Simulation summary

At the r2SCAN meta-GGA level, the Ni-Pd-Hg compound NiPd$_5$Hg$_4$ [P4/mmm] (remark: the magnetic order is undecided) shows a maximum local moment m$_{max}$ of 1.06 μ_B, a saturation magnetisation μ_0M_s of 0.08 T, a magnitude of the spin polarization at the Fermi level of 35 % and an energy change from FM to the most stable non-FM ordering of 3 meV per magnetic atom.

According to r2SCAN meta-GGA, the barium calcium yttrium carbide Ba$_2$CaY$_2$C$_3$ [P6$_3$/mmc] has a maximum local moment m$_{max}$ of 0.09 μ_B, a saturation magnetisation μ_0M_s of 0.00 T, a magnitude of the spin polarization at the Fermi level of 0.00 % and an energy change from FM to the most stable non-FM ordering of -32 meV per magnetic atom.